Crystal; Space group; Method; Remark; Formation energy per atom [eV/atom]
GeSi₂N₄; P2₁/m, no. 11; WC; doubtful: it includes the strain energy of another functional's geometry; -0.8
CuInSeS; Cc; PBEsol; -; -0.5
TaSnS₃Se; Pm, no. 6; PBE+D3(BJ); -; -0.7
Pb6S5Se; C2/m; PBE; -; -0.5